First-principles data

r2SCAN meta-GGA gives Cu2V6O15 (P-1, triclinic) (remark: the magnetic order is undecided) a magnetic moment per atom of 0.03 μ_B/atom.

r2SCAN0 gives RbBa23Sr8O32 (P4/mmm, tetragonal) (remark: the magnetic order is undecided) a magnetic moment per atom of 0.02 μ_B/atom.

r2SCAN meta-GGA gives MgIn3(111) surface (Pm-3m, cubic) (remark: on (111), O next to Mg, H to In) a r2SCAN E_act for H2O_ads dissociation of 1.12 eV, an energy barrier for dissociating gaseous H2O on the surface (r²SCAN) of 0.50 eV and a H2O dissociation TS energy (r2SCAN) of 0.504 eV.

r2SCANh gives Mg3Zn12SiSe16 (I-4m2, tetragonal) a magnetic moment per atom of 0.00 μ_B/atom.

r2SCAN meta-GGA gives ordered AgTe0.5S0.5 (Cmc21, orthorhombic) a theoretical density of 6.25 g/cm³, an energy relative to the most stable decomposition products of 59 meV/atom, a cohesive energy (E_coh) of 2.78 eV/atom and a Fermi-level density of states of 0.10 per eV per atom.

r2SCAN+rVV10 predicts that Sc2SiP (Cmcm, orthorhombic) has a shear modulus of 69 GPa and an E-modulus of 168 GPa.

r2SCAN+rVV10 gives Ti3NiZn2(11-20) surface (P-3m1, trigonal) a work function Φ of 4.37 eV.

r2SCAN meta-GGA gives Fe3NiP2 (Pmc21, orthorhombic) (remark: the magnetic order is undecided) a largest atomic magnetic moment of 2.47 μ_B, a volume magnetization μ0M of 0.73 T, an abs((N_↑ − N_↓)/(N_↑ + N_↓)) at EF of 60 % and an E(lowest non-FM order) − E(FM) of 2 meV per magnetic atom.

r2SCAN meta-GGA gives a dilute Fe solute in β-ZrSi (Cmcm) a ΔH_sol(Fe) of 0.45 eV, a Fe dissolution enthalpy under solute-saturated conditions of 0.61 eV, a ΔV per Fe atom of 2.3 Å^3 and a binding energy of the iron–vacancy complex of -0.76 eV.

r2SCAN meta-GGA predicts that the (211) surface of Ca7YF16 (Fm-3m) (remark: may be polar) has a specific surface energy of 0.59 J/m².

r2SCAN meta-GGA predicts that LiNb3Cl8 (Cmce, orthorhombic) has a high-frequency dielectric constant ε∞ (r2SCAN) of 4.27.

r2SCAN meta-GGA gives InWO4 (P2/c) (remark: the magnetic order is undecided) a largest atomic magnetic moment of 0.31 μ_B, a volume magnetization μ0M of 0.00 T, an abs((N_↑ − N_↓)/(N_↑ + N_↓)) at EF of 0.00 % and an E(lowest non-FM order) − E(FM) of -3 meV per magnetic atom.

r2SCAN meta-GGA gives a Cl interstitial defect in Co6Al19 (C2/m, monoclinic) a difference in total cell magnetic moment (with minus without one interstitial Cl atom) of 0.00 μ_B.

a hydrogen-like model (on r2SCAN's band mass) gives Lu on Si's site in BeZnSi2As4 (I-4) (remark: a hydrogen-like estimate) an acceptor level above the VBM of 0.05 eV and a depth ΔE of the deepest defect level from the closer of Ec and Ev of 0.05 eV.

r2SCAN meta-GGA gives Ba3OsN3(10-12) surface (P63/m, hexagonal) a specific surface energy of 0.59 J/m².

r2SCAN meta-GGA predicts that hafnon (HfSiO4) has a self-trapped hole (STH) binding energy of 0.36 eV and an energy of the self-trapped hole level above the valence band maximum of 1.36 eV.

RPBE gives γ-Pb3V2O8(01-12) surface (remark: relaxed again to a volume 9% larger than its try's) a H adsorption energy (RPBE) of 0.86 eV.

r2SCAN+rVV10 gives (SF6)7(TeF6) (Im-3m, cubic) a theoretical density of 2.66 g/cm³, an energy relative to the most stable decomposition products of 17 meV/atom and a cohesive energy (E_coh) of 3.12 eV/atom.

r2SCAN meta-GGA predicts that GdPd2Si2(116) surface (I4/mmm, tetragonal) has a specific surface energy of 1.49 J/m².

HSE06 hybrid DFT predicts that CsMg2P3O10 (Pbcn, orthorhombic) has a calculated band-gap energy of 6.85 eV.

the study of a defect (r2SCAN+rVV10, against HSE06's band edges) predicts that an O interstitial defect in ordered CdTe0.2Se0.8 (P3m1, trigonal) has a defect formation energy (DFE) with EF at the center of the band gap, under defect-favoring growth conditions of 1.53 eV and an interstitial E_f at EF = Eg/2 (elemental chemical potential) of -0.28 eV.

RPBE predicts that InSn2Bi (Pmmn, orthorhombic) (remark: on (102)) has a Cdl (RPBE) of 15.9 μF/cm² and a RPBE potential of zero charge U_PZC of -0.92 V.

a search for surface states (r2SCAN+rVV10) predicts that HgAl2Te4 (I-4) (remark: may differ on a face or cut of like energy) has a calculated surface Eg with a semi-local functional of 1.14 eV.

HSE06 hybrid DFT predicts that Ga4V2O9 (P-3c1) has a calculated minimum direct energy gap of 2.49 eV, a theoretical density of 5.92 g/cm³ and an energy relative to the most stable decomposition products of 50 meV/atom.

r2SCANh gives Al6Ge5 (R-3c, rhombohedral) a volume of 20.0 Å³/atom.

HSE06 hybrid DFT predicts that SrPO3F (P21/c, monoclinic) has an optical dielectric constant of 2.41, a frequency of the lowest-lying optic mode at the zone centre of 76 cm^-1 and a highest phonon frequency at Γ with the non-analytical term correction of 1272 cm^-1.

r2SCAN+rVV10 predicts that InSn16(BF4)7F28(10-1) surface (Cm, monoclinic) (remark: perhaps lowered by a distortion) has a specific surface energy of 0.20 J/m².

r2SCAN+rVV10 predicts that KInCr2O8 (R-3, rhombohedral) has a magnetic moment per atom of 0.00 μ_B/atom.

r2SCAN+rVV10 predicts that La3GaSe2 (Fddd) has a theoretical density of 6.09 g/cm³, an energy relative to the most stable decomposition products of 62 meV/atom, a cohesive energy (E_coh) of 5.23 eV/atom and a Fermi-level density of states of 0.41 per eV per atom.

r2SCAN+rVV10 gives a neutral Se vacancy in BiInSe3 (R3m, rhombohedral) (μ_Se at the Se-rich limit) a formation enthalpy of 1.81 eV.

r2SCAN meta-GGA gives La12Ag3CuGe4S28(10-12) surface (P3, trigonal) (remark: may be polar) a specific surface energy of 0.74 J/m².

r2SCAN+rVV10 gives KCuTe2 (P21/c, monoclinic) a bulk modulus B0 of 23 GPa.